{"formula": "D019 Ti₃Al(0001) covered by hexagonal Cr₂AlC(0001)", "xc": "r²SCAN+rVV10", "ideal work of separation [J m-2]": 5.47, "shortest nearest-neighbour distance across the interface [Å]": 2.70, "interfacial contact potential [eV]": 0.319}